- AlVO3 (R3c): r²SCAN maximum local magnetic moment 1.54 μB, μ0M 0.50 T, energy of the lowest non-ferromagnetic order relative to the ferromagnetic state 11 meV per magnetic atom
- RbGa6Ge (R-3m): r2SCAN+rVV10 cell volume per atom 22.6 Å³/atom